Simulation summary

| crystal | theory | valence band offset (BeTe relative to GaAs) [eV] | conduction band offset (BeTe relative to GaAs) [eV] |
|---|---|---|---|
| F-43m BeTe(110) on F-43m GaAs(110) | r2SCAN+rVV10 with HSE06 band edges | -0.354 | 0.723 |